First-principles data

r2SCAN run on CuNbO3 (R-3) finished: calculated band gap = 1.31 eV [experiment: CuNbO3 (C2/m): band gap 2.0 eV (approximate value)]
r2SCAN run on Cu6Zn2Ge (Cmcm) finished: calculated band gap = 0.00 eV
r2SCAN+rVV10 run on AgCuHgGeS4 (I-4) finished: calculated band gap = 0.28 eV
HSE06 run on HoBi(AsO4)2 (I-4m2) (remark: 4f levels left out) finished: calculated band gap = 4.79 eV